Crystal  Case  Functional  Remark  Result
oxygen interstitial close to the amorphous Al₂O₃/amorphous InGaZnO₄ interface  depth of 0.5 Å in amorphous InGaZnO₄ from interface 1, 1 O neighbor(s) in charge state +2, 2 Ga and 1 Zn neighbor(s) in charge state -2  TASK  one site in one model; a metastable level in HSE06; the glass itself may hold the carrier; includes a wider rearrangement of the stack; the defect moves or rebonds away from this site; not converged with the cell's size; the same calculation in HSE06 missed its lab check  thermodynamic transition level ε(+1/-2) relative to the valence band maximum of amorphous InGaZnO₄ 0.35 eV
O-vacancy defect near the interface of an amorphous SiO₂ film on amorphous InGaZnO₄  z = 1.6 Å into a-SiO₂ (z = 0 at interface 1), bonding neighbors: 2 Si, 1 Zn  DFT (r2SCAN)  one site in one model; a metastable level in HSE06; a nearby site is lower; a lower state of another sort isn't counted; the same calculation in HSE06 missed its lab check  thermodynamic transition level ε(+1/0) relative to the valence band maximum of amorphous InGaZnO₄ 0.54 eV